DFT results

Calculations on fluorite TiO2 (Fm-3m) with DFT-r2SCAN (remark: doubtful: it includes the strain energy of another functional's geometry) yield a relative energy vs. the P6422 polymorph of 125.6 meV/atom. With MACE-MPA-0 (machine-learned potential), we obtain for alpha-quartz SiO$_{2}$ (P3$_{2}$21) a relative energy vs. the P6422 polymorph of -3.31 meV/atom.